Task: estimate the optB88-vdW//rev-vdW-DF2 result for CH<sub>2</sub>CHCH(a) → CHCHCH(a) + H(a) on the Pt(111) facet (remark: not checked against measurements).
Answer: reaction energy with each species adsorbed separately 0.26 eV

Q: What does RPBE//rev-vdW-DF2 give for the CHNH<sub>2</sub>* → CHNH* + H* step on Al-terminated D0₂₃-ZrAl<sub>3</sub>(110) (remark: not checked against measurements)?
A: The reaction energy with each species adsorbed separately is -0.43 eV.

Task: estimate the r2SCAN+rVV10//rev-vdW-DF2 result for the reaction Co(Cp)* → Co(cyclo[CCHCHCHCH])* + H* on Co/Si-terminated CoSi2(110) (remark: this method puts whole depositions too far uphill).
Answer: reaction energy with each species adsorbed separately 0.16 eV

Q: What does r2SCAN+rVV10//rev-vdW-DF2 give for hydrogen loss from adsorbed SiH<sub>2</sub>I<sub>2</sub> (SiH<sub>2</sub>I<sub>2</sub>* → SiHI<sub>2</sub>* + H*) on the Mo/Si-terminated (110) slab of tetragonal MoSi<sub>2</sub> (remark: not checked against measurements)?
A: The reaction energy with each species adsorbed separately is 0.02 eV.

Q: What does optB88-vdW//rev-vdW-DF2 give for the reaction BHF2* → BHF* + F* on Rh(100) (remark: not checked against measurements)?
A: The reaction energy with each species adsorbed separately is 0.52 eV.

Q: What does RPBE//rev-vdW-DF2 give for the reaction HfH(cyclo[CCHCHCHCH])Cp(NH)Cl* → HfH(cyclo[CCHCHCHCH])Cp(NH)* + Cl* on Hf/N-terminated HfN(100) (remark: this method puts whole depositions too far uphill)?
A: The reaction energy with each species adsorbed separately is -0.35 eV.

Q: What does r2SCAN+rVV10//rev-vdW-DF2 give for the surface reaction Al(C<sub>2</sub>H<sub>5</sub>)Cl<sub>2</sub>_ads → Al(C<sub>2</sub>H<sub>5</sub>)Cl_ads + Cl_ads on RuAl(110), Al/Ru termination (remark: this method puts whole depositions too far uphill; the slab's lower magnetic state isn't used)?
A: The reaction energy with each species adsorbed separately is 0.13 eV.

Task: estimate the HSE06-D3(BJ)//r2SCAN+rVV10 result for the etch step (*Ge)(*GeF)(*Si)SiF + F2(g) → (*GeF)(*Si)SiF2 + *GeF (F2 breaking the Si-Ge back bond) on Si<sub>0.5</sub>Ge<sub>0.5</sub>(100)-2×1 with one F saturating the dangling bond of each dimer atom (at the Si that starts bonded to F at 1.59, Si at 2.35, Ge at 2.39 and Ge at 2.47 Å, whose 2.39 Å bond breaks, 1.22 nm² cell) (remark: not checked against measurements; one random arrangement of the alloy).
Answer: product energy relative to the separated reactants -6.27 eV